DFT results

When ordered Mg₀.₅Cd₀.₅Te in P4̄m2 (at p = 1.5 GPa) is calculated with HSE06 hybrid DFT, the cell volume per atom is 33.3 Å3/atom.